formula	symmetry	system	functional	energy in LDA above the mixture of its competing phases [meV per atom]
Cu8Si	Fm-3m, #225	compare: mixture	LDA against the same mixture relaxed again	23
PdCo8	I4/mmm, #139	compare: mixture	LDA against the same mixture relaxed again	52